Calculated properties

ordered Cd$_{0.5}$Zn$_{0.5}$Br$_{2}$ in #110 by r2SCAN+rVV10 => ρ 4.50 g/cm3, energy above the convex hull of competing phases 47 meV per atom, crystal binding energy relative to isolated atoms 2.47 eV per atom
C2 O13 Si5 in #5 by r2SCAN+rVV10 => ρ 1.42 g/cm3, energy above the convex hull of competing phases 158 meV per atom, crystal binding energy relative to isolated atoms 6.27 eV per atom
In1 P1 Si2 in #29 by r2SCAN+rVV10 => ρ 3.74 g/cm3, crystal binding energy relative to isolated atoms 4.09 eV per atom
Ge1 O4 V1 in #109 by r2SCAN+U => ρ 5.43 g/cm3, energy above the convex hull of competing phases -1 meV per atom
NbO2 in I41/a by r2SCAN+rVV10 => ρ 5.94 g/cm3, energy above the convex hull of competing phases -41 meV per atom, crystal binding energy relative to isolated atoms 6.97 eV per atom [measured: NbO2 (tetragonal, I41/a): density = 5.9 g/cm³ (theoretical density), cohesive energy = 6.9272 eV per atom (0 K)]
Al1 C4 Hf12 Mg3 N12 in #229 by r²SCAN => ρ 11.11 g/cm3, energy above the convex hull of competing phases 40 meV per atom, crystal binding energy relative to isolated atoms 7.02 eV per atom, DOS(E$_{F}$) 0.12 per eV per atom
I1 Na1 O3 in #62 by r²SCAN => ρ 4.45 g/cm3, energy above the convex hull of competing phases -95 meV per atom, crystal binding energy relative to isolated atoms 3.13 eV per atom [measured: density = 4.277 g/cm³ (orthorhombic)]
Ge1 Hg2 Se4 in #70 by r2SCAN+rVV10 => ρ 6.87 g/cm3, energy above the convex hull of competing phases 107 meV per atom, crystal binding energy relative to isolated atoms 2.50 eV per atom [measured: Ge1 Hg2 Se4 (low-temperature tetragonal, I-4): density = 7.241 g/cm³ (150 K, calculated from lattice parameters, X-ray)]
O1 V1 in #63 by r²SCAN => ρ 5.71 g/cm3, energy above the convex hull of competing phases 44 meV per atom, crystal binding energy relative to isolated atoms 5.98 eV per atom [measured: O1 V1 (Fm-3m): density = 5.758 g/cm³, cohesive energy = 1195 kJ/mol (heats of formation)]
AgAs2 in P21/c by r²SCAN => ρ 6.24 g/cm3, energy above the convex hull of competing phases 33 meV per atom, crystal binding energy relative to isolated atoms 2.84 eV per atom
B3 O12 Pa1 Ta2 in #70 by r²SCAN => ρ 7.92 g/cm3, energy above the convex hull of competing phases 48 meV per atom, crystal binding energy relative to isolated atoms 7.17 eV per atom
SrMg2As2 in P-3m1 by r2SCAN+rVV10 => ρ 3.83 g/cm3, energy above the convex hull of competing phases -130 meV per atom, crystal binding energy relative to isolated atoms 3.50 eV per atom